First-principles data

PBE0-D3(BJ)//ωB97X-D3(BJ) predicts that the gas-phase ion-pair formation e⁻ + Se2 → Se⁺ + Se⁻ + e⁻ (parent molecule: diselenium) (remark: not checked against measurements) has a thermodynamic threshold (T = 0 K) of 11.24 eV. r2SCAN-D4//ωB97X-D3(BJ) gives the SiH$_{3}$ + Cl⁻ channel of DEA to gaseous SiH$_{3}$Cl (remark: not checked against measurements) a thermodynamic threshold (T = 0 K) of 0.95 eV. r2SCAN-D4//ωB97X-D3(BJ) predicts that the gas-phase EI fragmentation CFBrI + e⁻ → [CFI]⁺ + Br + 2e⁻ (remark: not checked against measurements) has a thermodynamic threshold (T = 0 K) of 11.40 eV. CCSD(T)//ωB97X-D3(BJ) gives the polar dissociation of an isolated TiCl$_{3}$(NH$_{2}$) molecule to TiCl$_{3}$⁺ and NH$_{2}$⁻ by electron impact (remark: not checked against measurements; some of this molecule's thresholds have a large triples correction) a thermodynamic threshold (T = 0 K) of 11.68 eV. CCSD(T)//ωB97X-D3(BJ) gives the gas-phase dissociative electron attachment e⁻ + HCOOMe → CH2OCHO + H⁻ (parent molecule: methyl formate) (remark: not checked against measurements) a thermodynamic threshold (T = 0 K) of 3.51 eV. ωB97M-V//ωB97X-D3(BJ) gives the gas-phase dissociative electron attachment e⁻ + CH2=CF → CF + CH2⁻ (parent molecule: 1-fluorovinyl radical) (remark: not checked against measurements) a thermodynamic threshold (T = 0 K) of 4.67 eV. CCSD(T)//ωB97X-D3(BJ) predicts that the gas-phase dissociative ionization e⁻ + BMe2Br → BMe2 + Br⁺ + 2 e⁻ (remark: not checked against measurements) has a thermodynamic threshold (T = 0 K) of 16.21 eV. r2SCAN-D4//ωB97X-D3(BJ) predicts that the gas-phase dissociative ionization e⁻ + ZrCl2(OMe)2 → ZrCl2(OMe)⁺ + OCH3 + 2 e⁻ (remark: not checked against measurements) has a thermodynamic threshold (T = 0 K) of 11.82 eV. ωB97M-V//ωB97X-D3(BJ) predicts that the gas-phase ion-pair formation e⁻ + SiF3(OAc) → SiF2(OAc)⁺ + F⁻ + e⁻ (remark: not checked against measurements) has a thermodynamic threshold (T = 0 K) of 9.98 eV. B2GP-PLYP-D3(BJ)//ωB97X-D3(BJ) predicts that Li⁺ formation with allyl radical loss by electron impact in the gas phase (e + Li(C3H5) → Li⁺ + C3H5 + 2e) (remark: not checked against measurements) has a thermodynamic threshold (T = 0 K) of 7.58 eV. B2GP-PLYP-D3(BJ)//ωB97X-D3(BJ) gives the TeO(OH)$_{2}$ + O⁻ channel of DEA to gaseous TeO$_{2}$(OH)$_{2}$ (remark: not checked against measurements) a thermodynamic threshold (T = 0 K) of 0.68 eV. B2GP-PLYP-D3(BJ)//ωB97X-D3(BJ) gives the electron-induced dipolar dissociation of gaseous C$_{2}$F$_{5}$Cl into Cl⁻ and C$_{2}$F$_{5}$⁺ (parent molecule: chloropentafluoroethane) (remark: not checked against measurements) a thermodynamic threshold (T = 0 K) of 9.27 eV. r2SCAN-D4//ωB97X-D3(BJ) predicts that the gas-phase dissociative ionization e⁻ + B2Br4 → BBr2BBr⁺ + Br + 2 e⁻ (parent molecule: diboron tetrabromide) (remark: not checked against measurements) has a thermodynamic threshold (T = 0 K) of 11.36 eV. ωB97M-V//ωB97X-D3(BJ) predicts that the gas-phase dissociative electron attachment e⁻ + Cr(PF3) → Cr⁻ + PF3 (remark: not checked against measurements) has a thermodynamic threshold (T = 0 K) of -0.58 eV. PBE0-D3(BJ)//ωB97X-D3(BJ) gives the gas-phase dissociative ionization e⁻ + WOCl4(NCMe) → WCl4(NCMe)⁺ + O + 2 e⁻ (NCMe: acetonitrile) (remark: not checked against measurements) a thermodynamic threshold (T = 0 K) of 12.88 eV. B2GP-PLYP-D3(BJ)//ωB97X-D3(BJ) gives the gas-phase dissociative ionization e⁻ + SiF3(OiPr) → SiF2(OiPr)⁺ + F + 2 e⁻ (remark: not checked against measurements) a thermodynamic threshold (T = 0 K) of 14.50 eV. B2GP-PLYP-D3(BJ)//ωB97X-D3(BJ) predicts that the gas-phase EI fragmentation pathway CHF$_{2}$CHF$_{2}$ + e⁻ → CHF$_{2}$CF$_{2}$ + H⁺ + 2e⁻ (parent molecule: 1,1,2,2-tetrafluoroethane) (remark: this method's mean absolute error is over its lab check's limit) has a thermodynamic threshold (T = 0 K) of 17.88 eV. ωB97M-V//ωB97X-D3(BJ) gives dissociative electron attachment to gas-phase GeF$_{3}$Cl yielding GeF$_{3}$⁻ + Cl (remark: not checked against measurements) a thermodynamic threshold (T = 0 K) of 0.15 eV. CCSD(T)//ωB97X-D3(BJ) predicts that the gas-phase dissociative electron attachment e⁻ + PbCl4 → PbCl3 + Cl⁻ (remark: not checked against measurements) has a thermodynamic threshold (T = 0 K) of -0.95 eV. ωB97M-V//ωB97X-D3(BJ) gives the gas-phase dissociative ionization e⁻ + BH3(py) → BH2(py) + H⁺ + 2 e⁻ (py: pyridine) (remark: not checked against measurements) a thermodynamic threshold (T = 0 K) of 16.43 eV. ωB97M-V//ωB97X-D3(BJ) gives the electron-induced dipolar dissociation of gaseous CrO$_{3}$ into O⁻ and CrO$_{2}$⁺ (remark: not checked against measurements; unsure, as CCSD(T) disagrees) a thermodynamic threshold (T = 0 K) of 12.30 eV. B2GP-PLYP-D3(BJ)//ωB97X-D3(BJ) predicts that the gas-phase ion-pair formation e⁻ + Sn(OMe)4 → Sn(OMe)3⁻ + OCH3⁺ (rearranged) + e⁻ (remark: not checked against measurements) has a thermodynamic threshold (T = 0 K) of 7.20 eV. CCSD(T)//ωB97X-D3(BJ) predicts that the SiOBr + Br⁻ channel of DEA to gaseous SiOBr$_{2}$ (remark: not checked against measurements) has a thermodynamic threshold (T = 0 K) of 0.25 eV. PBE0-D3(BJ)//ωB97X-D3(BJ) gives the electron-induced dipolar dissociation of gaseous CHF$_{2}$O into F⁻ and HCOF⁺ (parent molecule: difluoromethoxy radical) (remark: not checked against measurements) a thermodynamic threshold (T = 0 K) of 10.14 eV. B2GP-PLYP-D3(BJ)//ωB97X-D3(BJ) gives the gas-phase ion-pair formation e⁻ + SiEt4 → SiEt3⁺ + C2H5⁻ + e⁻ (remark: not checked against measurements) a thermodynamic threshold (T = 0 K) of 9.98 eV. B2GP-PLYP-D3(BJ)//ωB97X-D3(BJ) gives the gas-phase ion-pair formation e⁻ + TaCl4(SMe) → TaCl3(SMe)⁺ + Cl⁻ + e⁻ (remark: not checked against measurements) a thermodynamic threshold (T = 0 K) of 7.02 eV. B2GP-PLYP-D3(BJ)//ωB97X-D3(BJ) predicts that the gas-phase dissociative ionization e⁻ + GeCl2Br → GeClBr⁺ + Cl + 2 e⁻ (remark: not checked against measurements) has a thermodynamic threshold (T = 0 K) of 11.78 eV. PBE0-D3(BJ)//ωB97X-D3(BJ) predicts that the gas-phase dissociative electron attachment e⁻ + ZrCl(OMe)3 → Zr(OMe)3 + Cl⁻ (remark: not checked against measurements) has a thermodynamic threshold (T = 0 K) of 1.61 eV. ωB97M-V//ωB97X-D3(BJ) predicts that the gas-phase dissociative electron attachment e⁻ + GeMe3(OMe) → GeMe2(OMe)⁻ + CH3 (remark: not checked against measurements) has a thermodynamic threshold (T = 0 K) of 1.85 eV. PBE0-D3(BJ)//ωB97X-D3(BJ) gives the gas-phase EI fragmentation pathway SiF$_{2}$I$_{2}$ + e⁻ → SiF$_{2}$I + I⁺ + 2e⁻ (remark: not checked against measurements) a thermodynamic threshold (T = 0 K) of 13.50 eV. B2GP-PLYP-D3(BJ)//ωB97X-D3(BJ) gives the gas-phase dissociative ionization e⁻ + C6F14 → n-C4F9 + C2F5⁺ + 2 e⁻ (parent molecule: perfluorohexane) (remark: this method's mean absolute error is over its lab check's limit) a thermodynamic threshold (T = 0 K) of 12.82 eV. PBE0-D3(BJ)//ωB97X-D3(BJ) gives the gas-phase dissociative ionization e⁻ + NMe2Pr → (CH3)2NCH2CH2 + CH3⁺ + 2 e⁻ (parent molecule: N,N-dimethylpropylamine) a thermodynamic threshold (T = 0 K) of 13.66 eV.